At the LC-ωPBE-D3(BJ)/SMD//B3LYP-D4 level, the aqueous cleavage of the Ge-Ge bond of GeH2(GeH3)-GeH3 (a cluster model of germanium) by HF (4 further explicit waters, etchant at 1 mol/L, direct path with no adduct) (remark: this method missed its lab check; a structure keeps a stray imaginary mode) shows a Gibbs energy of the transition state relative to the separated reactants (Ge-F forms, Ge-Ge breaks and 4 H transfers, 25 °C) of 163.0 kJ/mol.
According to ωB97M-V/SMD//B3LYP-D4, hydrolytic Zr–N bond scission by H2O in aqueous solution (oxidised zirconium nitride surface modelled as a ZrF3-NHZr(OH)3 cluster) (neat H₂O, hydrolytic route, 3 added explicit H₂O) (remark: this method missed its lab check; includes the metal's uptake of water; the metal may hold too few waters; forms with a further bridge, which can be much lower, were left out) has a Gibbs energy of the transition state relative to the separated reactants (Zr-N breaks, 25 °C) of -118.4 kJ/mol.
According to r2SCAN-D4/SMD//B3LYP-D4, acid hydrolysis of the Mo–O bond in the MoO3 cluster model MoO2(OH)-OMoO2OH by aqueous H3O⁺ (no further explicit waters, etchant at 1 mol/L, hydrolysis) (remark: this method missed its lab check; in ωB97M-V/SMD it lies below a neighboring minimum, so is no barrier from that side; includes the metal's uptake of water; the metal may hold too few waters; with so few waters the separated reactants lie too high, so the etchant seems too reactive; forms with a further bridge, which can be much lower, were left out) has a Gibbs energy of the transition state relative to the separated reactants (Mo-O breaks, 25 °C) of 44.8 kJ/mol.
At the DLPNO-CCSD(T)/CBS//B3LYP-D4 plus ωB97M-V/SMD solvation level, the hydrolytic cleavage in water of the silicon–bromine bond on a halogen-etched silicon surface modeled as a Si(SiH3)3–Br cluster (no extra explicit waters, [etchant] = 1 mol/L, direct path with no adduct formed) (remark: this method missed its lab check; no saddle was found, so a constrained structure stands in for it) shows a Gibbs energy of the transition state relative to the separated reactants (Si-O forms and Si-Br breaks, 25 °C) of 117.4 kJ/mol.
According to r2SCAN-D4/SMD//B3LYP-D4, the wet-chemical step in which aqueous OH⁻ breaks the Si-Cl bond on post-halogen-etch silicon (modeled as the cluster Si(SiH3)3-Cl) (no extra explicit waters, [etchant] = 1 mol/L, direct path with no adduct formed) (remark: this method missed its lab check; no saddle was found, so a constrained structure stands in for it; with so few waters the separated reactants lie too high, so the etchant seems too reactive) has a Gibbs energy of the transition state relative to the separated reactants (Si-O forms and Si-Cl breaks, 25 °C) of 17.6 kJ/mol.
According to LC-ωPBE-D3(BJ)/SMD//B3LYP-D4, aqueous-phase oxidation by HOCl of the Si-H bond in silicon modeled as a SiH(SiH3)2-H cluster (one-step oxidation, [etchant] = 1 M, 3 extra explicit H2O) (remark: this method missed its lab check) has a Gibbs energy of the transition state relative to the separated reactants (Si-O forms, H-O forms, Si-H breaks, O-Cl breaks and H transfer, 25 °C) of 161.8 kJ/mol.
At the ωB97M-V/C-PCM//B3LYP-D4 level, the Sn-N bond-breaking reaction in wet etching of an oxidized tin nitride surface (modeled as the cluster SnF3-NHSn(OH)3) by aqueous OH⁻ (1 M etchant, +3 explicit H2O, hydrolytic cleavage) (remark: this method missed its lab check; no saddle was found, so a constrained structure stands in for it; includes the metal's uptake of water; the metal may hold too few waters; forms with a further bridge, which can be much lower, were left out) shows a Gibbs energy of the transition state relative to the separated reactants (Sn-N breaks, 25 °C) of -188.2 kJ/mol.
At the ωB97M-V/C-PCM//B3LYP-D4 level, acid hydrolysis of the Sn–O bond in the SnO2 cluster model Sn(OH)3-OSn(OH)3 by aqueous H3O⁺ (1 M etchant, +2 explicit H2O, hydrolytic cleavage) (remark: this method missed its lab check; in ωB97M-V/SMD it lies below a neighboring minimum, so is no barrier from that side; includes the metal's uptake of water; the metal may hold too few waters; forms with a further bridge, which can be much lower, were left out) shows a Gibbs energy of the transition state relative to the separated reactants (Sn-O breaks, 25 °C) of -43.1 kJ/mol.
According to r2SCAN-D4/SMD//B3LYP-D4, acid hydrolysis of the Zr–O bond in the ZrO2 cluster model Zr(OH)3-OZr(OH)3 by aqueous H3O⁺ (1 further explicit water, etchant at 1 mol/L, hydrolysis) (remark: this method missed its lab check; includes the metal's uptake of water; the metal may hold too few waters; with so few waters the separated reactants lie too high, so the etchant seems too reactive; forms with a further bridge, which can be much lower, were left out) has a Gibbs energy of the transition state relative to the separated reactants (Zr-O breaks, 25 °C) of -17.9 kJ/mol and a Gibbs energy of the product complex relative to the separated reactants (25 °C) of -20.3 kJ/mol.
According to ωB97M-V/C-PCM//B3LYP-D4, the oxidative reaction of H2SO5 with the Si–H bond of SiH(GeH3)2–H (a molecular model of SiGe) in aqueous medium (concerted oxidation pathway, 3 extra explicit waters, 1 mol L⁻¹ pre-associated etchant) (remark: this method missed its lab check; probably too high, as this functional overestimates saddles with a long O-O bond) has a Gibbs energy of the transition state relative to the separated reactants (Si-O forms, H-O forms, Si-H breaks, O-O breaks and H transfer, 25 °C) of 166.2 kJ/mol.
At the ωB97M-V/SMD//B3LYP-D4 level, the aqueous cleavage of the W-O bond of WO2(OH)-OWO2OH (a cluster model of WO3) by OH⁻ (2 further explicit waters, etchant at 1 mol/L, hydrolysis) (remark: this method missed its lab check; in ωB97M-V/SMD it lies below a neighboring minimum, so is no barrier from that side; includes the metal's uptake of water; the metal may hold too few waters; forms with a further bridge, which can be much lower, were left out) shows a Gibbs energy of the transition state relative to the separated reactants (W-O breaks, 25 °C) of -101.7 kJ/mol.
According to ωB97M-V/SMD//B3LYP-D4, the aqueous oxidation of the Si-Ge bond of Si(GeH3)3-GeH3 (a cluster model of SiGe) by H2O2 with HCl (3 further explicit waters, etchant at 1 mol/L, its parts already together, one-step oxidation) (remark: this method missed its lab check; probably too high, as this functional overestimates saddles with a long O-O bond) has a Gibbs energy of the transition state relative to the separated reactants (Si-O forms, Ge-O forms, Si-Ge breaks, O-O breaks and 2 H transfers, 25 °C) of 151.3 kJ/mol.
According to ωB97M-V/C-PCM//B3LYP-D4, aqueous H2O2–F⁻ oxidation of the Ge–H bond of Ge(SiH3)3–H as a molecular model of SiGe (concerted oxidation pathway, 3 extra explicit waters, 1 mol L⁻¹ pre-associated etchant) (remark: this method missed its lab check; probably too high, as this functional overestimates saddles with a long O-O bond) has a Gibbs energy of the transition state relative to the separated reactants (Ge-O forms, H-O forms, Ge-H breaks, O-O breaks and H transfer, 25 °C) of 163.2 kJ/mol.
At the ωB97M-V/C-PCM//B3LYP-D4 level, the aqueous cleavage of the Sn-O bond of Sn(CH3)2(OH)-OSn(OH)2CH3 (a cluster model of a tin-oxo resist) by water (neat H₂O, hydrolytic route, 3 added explicit H₂O) (remark: this method missed its lab check; no saddle was found, so a constrained structure stands in for it; includes the metal's uptake of water; the metal may hold too few waters; forms with a further bridge, which can be much lower, were left out) shows a Gibbs energy of the transition state relative to the separated reactants (Sn-O breaks, 25 °C) of 25.0 kJ/mol.